## Hf2MoWO10 (Pm)
DFT (PBEsol) results
ΔE_mix vs. Pm HfWO5 and Pm HfMoO5: 0.970 meV atom⁻¹